Calculated properties

Ga-N bond breaking by acid hydrolysis (H3O⁺, aqueous) in the Ga(OH)2(H2O)-NH2 cluster model of GaN, 1 M etchant, +3 explicit H2O, hydrolytic cleavage by LC-ωPBE-D3(BJ)/SMD//B3LYP-D4 (remark: this method missed its lab check; the metal has fewer neighbors than in many solids, so may react far more easily than its film; the metal may hold too few waters; ωB97M-V's barriers on metals are below measured ones) → maximum Gibbs energy rise from the reactants or any minimum to a later transition state at 25 °C 57.3 kJ/mol, decadic logarithm of the Eyring–Polanyi rate per bond in s⁻¹ at 25 °C with etchant at 1 mol dm⁻³ 2.8
the aqueous cleavage of the Si-Si bond of SiF3-SiH3 (a cluster model of silicon) by NH2O⁻, 3 further explicit waters, etchant at 1 mol/L, associative path by DLPNO-CCSD(T)/CBS//B3LYP-D4 plus ωB97M-V/SMD solvation (remark: this method missed its lab check) → maximum Gibbs energy rise from the reactants or any minimum to a later transition state at 25 °C 52.7 kJ/mol, decadic logarithm of the Eyring–Polanyi rate per bond in s⁻¹ at 25 °C with etchant at 1 mol dm⁻³ 3.6
F⁻ attack on Si(OH)F2-OH with Si–O bond breaking in aqueous medium, 3 additional explicit water molecules, 1 M etchant, associative mechanism by ωB97M-V/C-PCM//B3LYP-D4 (remark: this method missed its lab check) → maximum Gibbs energy rise from the reactants or any minimum to a later transition state at 25 °C 76.9 kJ/mol, decadic logarithm of the Eyring–Polanyi rate per bond in s⁻¹ at 25 °C with etchant at 1 mol dm⁻³ -0.7
Si–C cleavage reaction Si(OH)F2–CH3 + H2O in aqueous solution (ethylenediamine-assisted, cluster model of low-k OSG), 3 additional explicit water molecules, 1 M etchant, associative mechanism by ωB97M-V/SMD//B3LYP-D4 (remark: this method missed its lab check) → maximum Gibbs energy rise from the reactants or any minimum to a later transition state at 25 °C 143.5 kJ/mol, decadic logarithm of the Eyring–Polanyi rate per bond in s⁻¹ at 25 °C with etchant at 1 mol dm⁻³ -12.3, log10 of the dilute-limit bimolecular TST rate constant per bond in M⁻¹ s⁻¹ at 25 °C -11.7
aqueous SiF3-Ge(SiH3)3 + OH⁻ reaction (Si–Ge cleavage, SiGe cluster model), 3 additional explicit water molecules, 1 M etchant, associative mechanism by PBE0-D3(BJ)/SMD//B3LYP-D4 (remark: this method missed its lab check; rough, as its top isn't a saddle; ωB97M-V's barriers for Ge and SiGe are far above those from measured etch rates) → maximum Gibbs energy rise from the reactants or any minimum to a later transition state at 25 °C 38.2 kJ/mol, decadic logarithm of the Eyring–Polanyi rate per bond in s⁻¹ at 25 °C with etchant at 1 mol dm⁻³ 6.1
In-P bond breaking by acid hydrolysis (H3O⁺, aqueous) in the In(OH)2(H2O)-PH2 cluster model of InP, 1 M etchant, +3 explicit H2O, hydrolytic cleavage by LC-ωPBE-D3(BJ)/SMD//B3LYP-D4 (remark: this method missed its lab check; the metal has fewer neighbors than in many solids, so may react far more easily than its film; the metal may hold too few waters; ωB97M-V's barriers on metals are below measured ones) → maximum Gibbs energy rise from the reactants or any minimum to a later transition state at 25 °C 69.1 kJ/mol, decadic logarithm of the Eyring–Polanyi rate per bond in s⁻¹ at 25 °C with etchant at 1 mol dm⁻³ 0.7
the aqueous cleavage of the Si-O bond of Si(OH)3-OAs(OH)2 (a cluster model of arsenic-doped oxide) by F⁻ with NH4⁺, 3 further explicit waters, etchant at 1 mol/L, its parts already together, associative path by ωB97M-V/SMD//B3LYP-D4 (remark: this method missed its lab check) → maximum Gibbs energy rise from the reactants or any minimum to a later transition state at 25 °C 46.5 kJ/mol, log10 k (Eyring, per bond, k in s⁻¹, 25 °C, 1 M preassociated etchant) 4.6
wet-etch step in which aqueous F⁻ together with NH4⁺ breaks the Si-Ge bond of Si(GeH3)2(OH)-GeH3 (cluster model for SiGe), 3 extra explicit H2O, [preassociated etchant] = 1 M, associative mechanism by ωB97M-V/C-PCM//B3LYP-D4 (remark: this method missed its lab check; ωB97M-V's barriers for Ge and SiGe are far above those from measured etch rates) → maximum Gibbs energy rise from the reactants or any minimum to a later transition state at 25 °C 46.3 kJ/mol, log10 k (Eyring, per bond, k in s⁻¹, 25 °C, 1 M preassociated etchant) 4.7
the aqueous cleavage of the Si-O bond of Si(OH)2F-OSi(OH)3 (a cluster model of SiO2) by acid hydrolysis with H3O⁺, 6 further explicit waters, etchant at 1 mol/L, associative path by LC-ωPBE-D3(BJ)/SMD//B3LYP-D4 (remark: this method missed its lab check; probably too high, as the hydronium must stay beside the bond) → maximum Gibbs energy rise from the reactants or any minimum to a later transition state at 25 °C 63.2 kJ/mol, decadic logarithm of the Eyring–Polanyi rate per bond in s⁻¹ at 25 °C with etchant at 1 mol dm⁻³ 1.7
Si–Si bond-breaking reaction between HF2⁻ and SiH2(OH)-Si(SiH3)2GeH3, a cluster model for SiGe, in water, 3 additional explicit water molecules, 1 M etchant, associative mechanism by r2SCAN-D4/SMD//B3LYP-D4 (remark: this method missed its lab check; rough, as its top isn't a saddle) → maximum Gibbs energy rise from the reactants or any minimum to a later transition state at 25 °C 52.2 kJ/mol, decadic logarithm of the Eyring–Polanyi rate per bond in s⁻¹ at 25 °C with etchant at 1 mol dm⁻³ 3.7
the aqueous cleavage of the Si-Ge bond of SiH(OH)2-GeH3 (a cluster model of SiGe) by NH2O⁻, 3 further explicit waters, etchant at 1 mol/L, associative path by r2SCAN-D4/SMD//B3LYP-D4 (remark: this method missed its lab check; ωB97M-V's barriers for Ge and SiGe are far above those from measured etch rates) → maximum Gibbs energy rise from the reactants or any minimum to a later transition state at 25 °C 40.9 kJ/mol, decadic logarithm of the Eyring–Polanyi rate per bond in s⁻¹ at 25 °C with etchant at 1 mol dm⁻³ 5.6
Si–N bond-breaking reaction between HF2⁻ and a cluster mimicking silicon nitride (Si(NH2)3-NH2) under aqueous conditions, 1 further explicit water, [etchant] = 1 M, associative path, not the lowest found by LC-ωPBE-D3(BJ)/SMD//B3LYP-D4 (remark: this method missed its lab check; with so few waters the barrier may be far off; ωB97M-V's Si-N barriers are far below those from measured etch rates) → maximum Gibbs energy rise from the reactants or any minimum to a later transition state at 25 °C 61.5 kJ/mol
Zr(OH)3–OZr(OH)3 + H2O (aqueous Zr–O cleavage, ZrO2 cluster model), 2 extra explicit H2O, pure water, hydrolysis reaction by ωB97M-V/C-PCM//B3LYP-D4 (remark: this method missed its lab check; rough, as its top isn't a saddle; the metal has fewer neighbors than in many solids, so may react far more easily than its film; the metal may hold too few waters; ωB97M-V's barriers on metals are below measured ones; forms with a further bridge, which can be much lower, were left out) → maximum Gibbs energy rise from the reactants or any minimum to a later transition state at 25 °C 75.1 kJ/mol, log₁₀(k_TST/s⁻¹) per bond (pure H₂O, 25 °C) -0.4
silicon–carbon bond scission by the OH⁻ ion in water for SiC or SiCO modeled as the cluster SiF3-CH2Si(OH)3, 3 additional explicit water molecules, 1 M etchant, associative mechanism by r2SCAN-D4/SMD//B3LYP-D4 (remark: this method missed its lab check) → ΔG‡(25 °C, largest rise from reactants or any earlier minimum, incl. off-path) 127.4 kJ/mol, decadic logarithm of the Eyring–Polanyi rate per bond in s⁻¹ at 25 °C with etchant at 1 mol dm⁻³ -9.5
Ge-O bond breaking by acid hydrolysis (H3O⁺, aqueous) in the Ge(OH)3-OGe(OH)3 cluster model of GeO2, 4 additional explicit water molecules, 1 M etchant, associative mechanism by PBE0-D3(BJ)/SMD//B3LYP-D4 (remark: this method missed its lab check; probably too high, as the hydronium must stay beside the bond) → maximum Gibbs energy rise from the reactants or any minimum to a later transition state at 25 °C 44.3 kJ/mol, decadic logarithm of the Eyring–Polanyi rate per bond in s⁻¹ at 25 °C with etchant at 1 mol dm⁻³ 5.0
the aqueous cleavage of the Si-O bond of Si(NH2)3-OSiH3 (a cluster model of silicon oxynitride) by HF2⁻ with NH4⁺, 3 further explicit waters, etchant at 1 mol/L, its parts already together, associative path by ωB97M-V/C-PCM//B3LYP-D4 (remark: this method missed its lab check; probably overstates the barrier, as another protonated group would leave first) → ΔG‡(25 °C, largest rise from reactants or any earlier minimum, incl. off-path) 93.9 kJ/mol, log10 k (Eyring, per bond, k in s⁻¹, 25 °C, 1 M preassociated etchant) -3.7